DFT results

stannite-type ZnCu2GeS4, Fe replacing Ge, 1-in-4 replacement / r2SCAN / substitution energy E_sub 0.01 eV
chalcopyrite CuInSe2 (space group I-42d) / r²SCAN+D3(BJ) (remark: doubtful: the gap is so narrow that the bands may be crossed or inverted) / calculated bandgap 0.08 eV; vs experiment: band gap = 0.98 eV (chalcopyrite)
Ti8C4NO3 (space group R-3m), neutral O vacancy, 32-atom cell / PBEsol+DMFT / maximum PM-phase persistent d-shell moment 0.097 μB / largest instantaneous d-shell magnetic moment 1.527 μB
tetragonal CuZrGe2 (space group P4/nmm), Ni replacing Cu, 1-in-8 replacement / PBEsol / substitution energy E_sub -0.23 eV
Ca2MoO5 (space group C2), (100) surface, 4.3 Å film / HSE06 / calculated bandgap 3.85 eV
tetragonal Pt (space group I4/mmm), (110) surface plane, 16.6 Å slab / r²SCAN+SOC (remark: doubtful: it includes the strain energy of another functional's geometry) / surface energy per unit area 1.55 J/m²; vs experiment: Pt (Fm-3m): mean surface energy = 2.28 J/m² (solid at melting point)
tetragonal ZnCoTi2 (space group P4/mmm) / HISS / D(E) averaged from about 0.2 eV below to about 0.2 eV above EF 0.516 states/eV per atom / mean carrier speed at the Fermi energy 3.774 10⁵ m/s
cubic Ba4S3O (space group P-43m) / AM05 / electron effective mass m* 0.39 m0
cubic InSrBa (space group F-43m), (110) surface plane, 8.6 Å slab / r2SCAN / surface energy per unit area 0.45 J/m²
Ta3W3Mo (space group R3m), Re substituting for Mo, 1 in 4 / PBEsol / D(E) averaged from about 0.4 eV below to about 0.4 eV above EF 0.546 states/eV per atom
RhPtNi2 (space group I-4m2), (100) surface, 5.5 Å film / optB88-vdW / D(E) averaged from about 0.2 eV below to about 0.2 eV above EF 1.720 states/eV per atom / spin polarisation of the electronic states near the Fermi level -21.88 % / highest spin moment of any atom 0.702 μB
orthorhombic Ag2FeLa5 (space group Pbam), (010) surface plane, 6.1 Å slab / HISS+SOC / calculated bandgap 0.00 eV